DFT results

Compound; Space group; Functional; Remark; Pugh's ratio B/G; Longitudinal wave velocity [km/s]; Transverse speed of sound [km/s]; Average acoustic velocity [km/s]; Debye temp. [K]; Glass limit of κ_lat [W/m·K]
V4Ir5Al; P4/mmm; r2SCAN meta-GGA; metallic, and in good metals electrons carry most of the heat; 1.86; 5.65; 3.16; 3.52; 438; 1.2